Simulation summary

Calculations on the vacancy–W complex (V(O)–W(Hf)) in monoclinic hafnia (P2_1/c) (O site surrounded by 4 Hf atoms averaging 2.20 Å away, m_tot(q = +2) = 2 μB, m_tot(q = +1) = 1 μB, q = +2 not in its ground-state configuration) with HSE06 (remark: the host also self-traps holes; such energies were too low in their lab check) yield a vertical emission energy if radiative (hole capture at charge +1) of 2.01 eV and a vertical photoionization energy (hole release from charge +2) of 4.18 eV.
Calculations on HfO2 + 6.25 at.% Ca (cation basis), orthorhombic Pbca, antipolar, with 3.12% of O sites empty to balance the dopant charge (coherent with the (111) plane of the polar phase at +2% biaxial strain, in its own most stable orientation, one SQS supercell (Hf30Ca2O62)) with r²SCAN (remark: not checked against measurements) yield an energy relative to the polar Pca21 film of -7.7 meV per formula unit.
Calculations on an O atom (bonded to 2 Ga and 2 Zn at 1.90 to 2.06 Å) in amorphous Ga-Zn-O with Ga:Zn = 1:1 (sample 5, generated by quenching, no defect introduced) with r²SCAN (remark: such values missed their lab check; a learned potential made the glass) yield a quadrupole coupling C_Q of ¹⁷O of -2.43 MHz and a field-gradient asymmetry η of 0.54.
Calculations on C on Al's site in alpha-Al2O3 (R-3c) with DD-RSH-CAM (remark: the host's gap may be too wide; this method missed its lab check) yield a transition level above valence band (0/-1) of 6.44 eV and a transition level below conduction band (0/-1) of 3.55 eV.